## Ti2Mo (No. 69)
PET-OMat-S (machine-learned potential) results
formation energy from the elements: -0.04 eV atom⁻¹

## BiCuOS (No. 129)
GGA-PBEsol results
formation energy from the elements: -0.74 eV atom⁻¹

## InAl2Se3 (No. 12)
r2SCAN+D3(BJ) results
formation energy from the elements: -0.74 eV atom⁻¹

## Ag2SnGeTe4 (Fmm2)
PBEsol+D3(BJ) results
remark: doubtful: it includes the strain energy of another functional's geometry
formation energy from the elements: 0.08 eV atom⁻¹

## KAuBr2 (No. 194)
AM05 results
formation energy from the elements: -0.94 eV atom⁻¹

## Cu2RhAl3 (No. 65)
r²SCAN results
formation energy from the elements: -0.56 eV atom⁻¹

## BaSr2Ti3O9 (No. 123)
MACE-MPA-0+D3(BJ) (machine-learned potential) results
formation energy from the elements: -3.36 eV atom⁻¹

## Zn6SeTe5 (No. 115)
WC results
formation energy from the elements: -0.33 eV atom⁻¹

## Nb3VO10 (No. 1)
GGA-PBEsol results
formation energy from the elements: -2.53 eV atom⁻¹

## Li3AlGa2O6 (No. 12)
r²SCAN results
formation energy from the elements: -2.44 eV atom⁻¹

## NiCoGa2 (No. 123)
GGA-PBEsol results
formation energy from the elements: -0.36 eV atom⁻¹

## CdMg4Se4Te (No. 44)
HSE06 results
formation energy from the elements: -1.22 eV atom⁻¹

## Cu4SiGeTe6 (No. 8)
GGA-PBEsol results
formation energy from the elements: -0.05 eV atom⁻¹

## Ta3Ru (No. 225)
r²SCAN results
formation energy from the elements: -0.23 eV atom⁻¹

## HfNiAs (No. 194)
AM05 results
formation energy from the elements: -0.84 eV atom⁻¹

## Mg2CdSe3 (Cmc21)
optB88-vdW results
formation energy from the elements: -1.10 eV atom⁻¹

## Y4AuZn2Al (No. 166)
GGA-PBEsol results
formation energy from the elements: -0.51 eV atom⁻¹

## AlVO4 (No. 227)
HSE06 results
formation energy from the elements: -2.54 eV atom⁻¹

## zinc-blende CaO
LDA results
formation energy from the elements: -3.11 eV atom⁻¹
observed: CaO (Fm-3m): formation enthalpy = -635.5 kJ/mol, or -3.293 eV/atom (298.15 K)

## Mg4IrCuIn2 (P-6m2)
r2SCAN+rVV10 results
formation energy from the elements: -0.23 eV atom⁻¹

## MgZr2Zn (P4mm)
r2SCAN+SOC results
formation energy from the elements: -0.12 eV atom⁻¹

## Sc4AgZn (No. 123)
HSE06 results
remark: doubtful: it includes the strain energy of another functional's geometry
formation energy from the elements: -0.19 eV atom⁻¹

## Ba2Ca2SiGeTe8 (No. 6)
r2SCAN+rVV10 results
remark: doubtful: it includes the strain energy of another functional's geometry
formation energy from the elements: -1.14 eV atom⁻¹

## Ga3Al2P4As (R3m)
HSE06 results
remark: doubtful: it includes the strain energy of another functional's geometry
formation energy from the elements: -0.58 eV atom⁻¹